Computed values

At the revPBE level, CoAu2Ag (#12) (+1.6% uniaxial strain along [100]) shows a DOS within ~0.2 eV of EF of 0.894 states/eV per atom, a mean carrier speed at the Fermi energy of 3.087 10⁵ m/s, a DOS spin polarization near EF of -66.72 % and a maximum local spin moment of 1.810 μB.
At the rev-vdW-DF2 level, Fe2OSeI2 (P4mm) shows a DOS within ~0.2 eV of EF of 0.926 states/eV per atom, a DOS spin polarization near EF of -49.74 % and a maximum local spin moment of 2.049 μB.
According to rev-vdW-DF2, TiReS2Se2 (#156) (on the lattice of SnReS2Se2) has a DOS within ~0.2 eV of EF of 0.715 states/eV per atom, a DOS spin polarization near EF of 18.93 % and a maximum local spin moment of 0.123 μB.
At the PBEsol level, KCoSe2 (C2/c) (remark: not the ground state; doubtful) shows a DOS within ~0.2 eV of EF of 0.852 states/eV per atom and a DOS spin polarization near EF of -7.27 %.
According to vdW-DF-C09, NbWC (P3m1) has a DOS within ~0.2 eV of EF of 0.365 states/eV per atom and a mean carrier speed at the Fermi energy of 6.291 10⁵ m/s.
According to PBE, ordered W0.5Mo0.5N (#194) (+0.8% biaxial strain in the (0001) plane) has a DOS within ~0.2 eV of EF of 0.368 states/eV per atom, an energy difference ΔE with respect to the unstrained lattice of 2.574 meV per atom and a mean biaxial stress (tension positive) of 5.500 GPa.
At the rev-vdW-DF2 level, GeGa2Te4 (R-3m) (at 1.5 GPa) shows a DOS within ~0.2 eV of EF of 0.553 states/eV per atom.
According to PBEsol, ordered NiGe0.5Si0.5 (#31) has a DOS within ~0.2 eV of EF of 0.259 states/eV per atom.
According to r2SCAN, LaFeGe (P-62m) has a DOS within ~0.2 eV of EF of 0.315 states/eV per atom, a DOS spin polarization near EF of -35.58 % and a maximum local spin moment of 3.080 μB.
At the vdW-DF-C09 level, IrCoAl2 (#123) shows a DOS within ~0.2 eV of EF of 0.327 states/eV per atom, a mean carrier speed at the Fermi energy of 3.836 10⁵ m/s, a DOS spin polarization near EF of 11.89 % and a maximum local spin moment of 0.206 μB.
At the PBEsol level, BaTiO2Te (#107) (on the lattice of PbTiO2Te) shows a DOS within ~0.2 eV of EF of 0.266 states/eV per atom.
At the PBEsol level, TaMoCo6 (#123) (at 10 GPa) shows a DOS within ~0.2 eV of EF of 0.891 states/eV per atom.
At the r2SCAN level, V4CN3 (#156) (-2.25% uniaxial strain along [11-20]) shows a DOS within ~0.2 eV of EF of 0.622 states/eV per atom, an energy difference ΔE with respect to the unstrained lattice of 2.093 meV per atom and a tension-positive uniaxial stress of -3.216 GPa.
According to PBE, Ni3In5Al (P3m1) has a DOS within ~0.2 eV of EF of 0.434 states/eV per atom.
According to r2SCAN, Cu2AuCl3 (#164) (remark: doubtful) has a DOS within ~0.2 eV of EF of 0.164 states/eV per atom.
At the PBE+SOC level, SrPdZnGe2 (#119) (+3% uniaxial strain along [100]) shows a DOS within ~0.2 eV of EF of 0.349 states/eV per atom.